Calculated properties

At the HSE06 level, Te on the Bi site (Te_{Bi}) in SrCuBi [P-6m2, No. 187] (1-in-8 replacement) shows a substitution energy of -0.84 eV.
According to PET-OMat-S (machine-learned potential), Br substituting for Cl in trigonal Na3InCl6 [P-31c] (1 in 24) has a substitution energy of 0.52 eV.
At the PBEsol level, Ca on the Sb site (Ca_{Sb}) in Cu3SbSe4 [I-42m, No. 121] (1-in-4 replacement) shows a substitution energy of -2.19 eV.
According to r²SCAN, Y on the Sc site (Y_{Sc}) (next to 12 Al, 1 Hf and 3 Sc) in Sc3HfAl8 [R3m, No. 160] (1-in-12 replacement) has a substitution energy of -0.02 eV.
According to TPSS, Ge on the Sn site (Ge_{Sn}) (site 1 of 2) in MgSnO2 [Pmm2, No. 25] (1-in-6 replacement) (remark: doubtful: it includes the strain energy of another functional's geometry) has a substitution energy of 0.77 eV.
According to HSE06, Mo on the Pt site (Mo_{Pt}) in Pt2Al3 [P-3m1, No. 164] (1-in-18 replacement) (remark: doubtful: it includes the strain energy of another functional's geometry) has a substitution energy of 4.43 eV.
At the r2SCAN+rVV10 level, a Mn substitutional (Mn_{Ge}) (site 1 of 2) in ST12 Ge (1-in-48 replacement) (remark: doubtful: it includes the strain energy of another functional's geometry) shows a substitution energy of 1.38 eV.
At the HSE06 level, S substituting for Cl (site 1 of 2) in FrAuCl3 [I4/mmm] (1 in 24) (remark: doubtful: it includes the strain energy of another functional's geometry) shows a substitution energy of 2.38 eV.
At the PBEsol level, Ni on the Pt site (Ni_{Pt}) in PtTe2 [P-3m1, No. 164] (1-in-9 replacement) shows a substitution energy of 0.53 eV.
According to HSE06, Ru on the Ti site (Ru_{Ti}) in Ti2C [I41/amd, No. 141] (1-in-16 replacement) (remark: doubtful: it includes the strain energy of another functional's geometry) has a substitution energy of 1.63 eV.
According to r²SCAN, Ga on the B site (Ga_{B}) in Mg2Ir5B2As [P4/mbm, No. 127] (1-in-12 replacement) (remark: doubtful) has a substitution energy of 1.54 eV.
According to AM05, Br substituting for S (site 1 of 7) in In8SeS7 [Pm] (1 in 14) (remark: doubtful: it includes the strain energy of another functional's geometry) has a substitution energy of 0.55 eV.
According to HSE06, Cs substituting for Rb in alpha-RbN3 [I4/mcm] (1 in 8) has a substitution energy of 0.00 eV.
At the r²SCAN level, W substituting for Pb in β-PbO2 [P42/mnm] (1 in 8) shows a substitution energy of -5.23 eV.
According to rev-vdW-DF2, Pb on the Bi site (Pb_{Bi}) in Pd6CuBi [P4/mmm, No. 123] (1-in-4 replacement) (remark: doubtful: it includes the strain energy of another functional's geometry) has a substitution energy of 0.10 eV.
According to optB88-vdW, Sb substituting for S (site 1 of 3) in monoclinic Ga2S3 [Cc] (1 in 24) (remark: doubtful: it includes the strain energy of another functional's geometry) has a substitution energy of 2.58 eV.
At the HSE06 level, Ge on the Si site (Ge_{Si}) (site 4 of 4) in Co5Ni3Si4 [Pm, No. 6] (1-in-8 replacement) shows a substitution energy of 0.94 eV.
At the r²SCAN level, Cd on the In site (Cd_{In}) (next to 4 As) in In5NAs4 [I-4, No. 82] (1-in-20 replacement) shows a substitution energy of 1.12 eV.
At the PBEsol level, P on the B site (P_{B}) in AlB2-type ZrB2 (1-in-16 replacement) shows a substitution energy of 1.96 eV.
According to r²SCAN, Te on the S site (Te_{S}) (site 3 of 3) in SrAg2GeS3Se [P1, No. 1] (1-in-12 replacement) has a substitution energy of 0.95 eV.
At the HSE06 level, Ce substituting for Sn (4-fold site) in Sn2GeSi3N8 [R3m] (1 in 4) (remark: doubtful: it includes the strain energy of another functional's geometry) shows a substitution energy of -2.17 eV.
According to PBEsol, Zr substituting for Ni in NiSi2 [Fm-3m] (1 in 8) has a substitution energy of 2.74 eV.
At the rev-vdW-DF2 level, In substituting for Sn (next to 2 Ge and 2 Si) in Sn2GeSi9 [P1] (1 in 4) (remark: doubtful: it includes the strain energy of another functional's geometry) shows a substitution energy of 0.30 eV.
At the PBEsol level, Ti substituting for Sc (site 1 of 2) in Sc2GaAl3N6 [P4mm] (1 in 8) shows a substitution energy of 0.34 eV.
According to optPBE-vdW, Ru on the Al site (Ru_{Al}) (site 2 of 2) in D022 TiAl3 (1-in-27 replacement) (remark: doubtful: it includes the strain energy of another functional's geometry) has a substitution energy of 0.33 eV.
At the PET-MAD-S 1.6 (machine-learned potential) level, Y on the Pd site (Y_{Pd}) in B2 PdIn (1-in-16 replacement) shows a substitution energy of 0.75 eV.
According to MACE-MPA-0 (machine-learned potential), Hf on the Ta site (Hf_{Ta}) (site 1 of 2) in 1T'-TaTe2 [C2/m, No. 12] (1-in-9 replacement) (remark: doubtful: it includes the strain energy of another functional's geometry) has a substitution energy of -1.01 eV.
According to r²SCAN, Pt on the Si site (Pt_{Si}) (next to 3 Co and 6 Ti) in TiCoSi [P-62m, No. 189] (1-in-9 replacement) has a substitution energy of 1.43 eV.
At the r²SCAN level, S substituting for O (next to 1 P) in H2MnPO5 [C2/c] (1 in 20) (remark: not the ground state) shows a substitution energy of 3.38 eV.
At the r²SCAN level, Ga on the Zr site (Ga_{Zr}) in K2NiF4-type Ba2ZrO4 (1-in-5 replacement) shows a substitution energy of 7.19 eV.
According to HSE06, Cl on the S site (Cl_{S}) (site 1 of 2) in ordered AgAlS1.5Te0.5 [C2, No. 5] (1-in-12 replacement) has a substitution energy of 1.85 eV.
At the PET-MAD-S 1.6 (machine-learned potential) level, W on the Mo site (W_{Mo}) in TaMoS3Te [P2/m, No. 10] (1-in-4 replacement) (remark: doubtful: it includes the strain energy of another functional's geometry) shows a substitution energy of 0.25 eV.